{"compound": "gas-phase dissociative electron attachment e⁻ + CrO2(OH)(OtBu) → CrO(OH)(OtBu) + O⁻", "method": "B2GP-PLYP-D3(BJ)//ωB97X-D3(BJ)", "remark": "not checked against measurements; the double hybrid and the other functionals disagree; spin-contaminated", "reaction threshold energy from thermochemistry at 0 K [eV]": 4.80}
{"compound": "gas-phase ion-pair formation e⁻ + Ti(CH2Ph)Cl3 → TiCl3⁻ + CH2Ph⁺ + e⁻", "method": "r2SCAN-D4//ωB97X-D3(BJ)", "remark": "not checked against measurements", "reaction threshold energy from thermochemistry at 0 K [eV]": 7.43}
{"compound": "SiHCl3 adsorbed on Si-terminated PtSi(011) (axes b < a < c) precovered with 3.8 CH2CHCH2 per nm²", "system": "1.58 nm² cell", "method": "rev-vdW-DF2", "Cl–Si bond length in the adsorbate [Å]": 2.05, "Si–H bond length in the adsorbate [Å]": 1.48}
{"compound": "cubic magnesia", "space_group": "Fm-3m", "system": "Mg-site Li, charge 0, spin 1/2, about C4v symmetry, nucleus: Mg with 6 O at 2.01 to 2.21 Å, 2.21 Å from the atom with the most spin", "method": "r2SCAN on HSE06 geometries", "remark": "HSE06, which gave the structure, may spread the hole too far", "²⁵Mg quadrupolar coupling constant C_Q [MHz]": 2.71, "∫(ρ↑ − ρ↓) dV over the atom's Voronoi cell [electrons]": 0.002}